Task: estimate the DFT (r2SCAN) result for GaAl2N3 in Cm.
Answer: modulus of rigidity 126 GPa and Young's modulus 313 GPa

Task: estimate the DFT (r2SCAN) result for GaAlN2 in P3m1.
Answer: calculated VBM–CBM gap 3.4 eV

Q: What does r2SCAN+rVV10 give for AgVP2S6 in P1?
A: The compression modulus is 34 GPa.

Task: estimate the DFT (r2SCAN) result for FeNiP in P-62m.
Answer: magnetic moment 0.0 μ_B/atom

Task: estimate the DFT (r2SCAN) result for the (10-12) facet of TiVGaN in P-3m1.
Answer: work function φ 3.7 eV

Q: What does hybrid DFT (HSE06) give for Sb4As2Se3 in P-3m1?
A: The calculated VBM–CBM gap is 0.0 eV.

Q: What does r2SCAN+rVV10 give for Cd(NH2)I in Pmma?
A: The magnetic moment is 0.0 μ_B/atom.

Q: What does r2SCAN+U give for Mn5CrO8 in C2/m?
A: The compression modulus is 160 GPa.

Q: What does r2SCAN+rVV10 give for the (001) facet of F in Cmce?
A: The surface formation energy is 0.1 J m-2.

Task: estimate the DFT (r2SCAN) result for SrAsF5 in Pbcm.
Answer: magnetic moment 0.0 μ_B/atom

Q: What does r2SCAN+rVV10 give for Bi3O2S3 in I4/mmm?
A: The crystallographic density D_x is 7.63 g/cm³, the energy relative to competing phases is 31 meV per atom and the atomization energy per atom is 3.66 eV atom⁻¹.

Task: estimate the DFT-PBEsol result for Nb2Se3 in P21/m.
Answer: modulus of rigidity 52 GPa and Young's modulus 130 GPa

Q: What does DFT (r2SCAN) give for the (021) facet of BaAg3F6 in Cmmm?
A: The surface formation energy is 0.2 J m-2.

Q: What does DFT (r2SCAN) give for Ca3Si2As4 in P21/c?
A: The modulus of rigidity is 39 GPa and the Young's modulus is 95 GPa.

Task: estimate the r2SCAN+rVV10 result for PrFe2B2 in I4/mmm (remark: 4f moments left out).
Answer: maximum magnetic moment on an individual atom 1.60 μB, μ_0M 0.47 T, Fermi-level spin polarization magnitude 48 % and energy of the lowest non-ferromagnetic order relative to the ferromagnetic state 5 meV per magnetic atom

Task: estimate the DFT (r2SCAN) result for the (110) surface of LiSiB in F-43m.
Answer: surface formation energy 1.8 J m-2

Q: What does r2SCAN+rVV10 give for the (131) facet of Ca5P8 in C2/m?
A: The IP is 4.4 eV.

Q: What does DFT (r2SCAN) give for MnFe3Co4 in Im-3m?
A: The compression modulus is 203 GPa.

Q: What does DFT (r2SCAN) give for LiAgGaF5 in C2/c?
A: The formation enthalpy is -2.6 eV atom⁻¹.

Task: estimate the DFT (r2SCAN) result for the (110) facet of FeCuAl in P4/nmm.
Answer: work function φ 4.8 eV

Task: estimate the DFT (r2SCAN) result for YHf2N in Cmmm.
Answer: formation enthalpy -0.9 eV atom⁻¹

Q: What does r2SCAN+rVV10 give for the (101) facet of RuSi4P4 in P1 (remark: may be polar)?
A: The surface formation energy is 1.7 J m-2.

Task: estimate the DFT (r2SCAN) result for BiRu2O6 in P-31m (element: Ru).
Answer: range of ⁹⁹Ru isomer shifts across sites 0.00 mm/s and ⁹⁹Ru quadrupole coupling 0.20 mm/s

Task: estimate the r2SCAN+rVV10 result for KNaTe in Pnma.
Answer: crystallographic density D_x 3.16 g/cm³, energy relative to competing phases -53 meV per atom and atomization energy per atom 2.73 eV atom⁻¹

Task: estimate the diffusion Monte Carlo on cohesion (with LDA's fixed nodes) result for CsSc(SeO4)2 in P-3.
Answer: DMC cohesive energy 4.34 eV atom⁻¹

Task: estimate the DFT (r2SCAN) result for the (0001) facet of PbAl2Sb2O7 in R32.
Answer: IP 5.7 eV

Q: What does DFT (r2SCAN) give for V2GaN in P63/mmc (no spin)?
A: The volume is 12 Å³ per atom.

Q: What does DFT (r2SCAN) give for the (101) facet of Cu2B2TeSe3 in C2?
A: The surface formation energy is 0.3 J m-2.

Task: estimate the r2SCAN+rVV10 result for matlockite-type GdOCl.
Answer: modulus of rigidity 43 GPa and Young's modulus 112 GPa

Q: What does r2SCAN+rVV10 give for Cs3TbF6 in Fm-3m?
A: The formation enthalpy is -3.6 eV atom⁻¹.

Task: estimate the DFT (r2SCAN) result for the (11-26) facet of V3N2 in R-3c.
Answer: work function φ 3.8 eV

Q: What does GW (G0W0 from r2SCAN) give for InGeSe in R-3m (start: r²SCAN)?
A: The calculated VBM–CBM gap is 0.9 eV.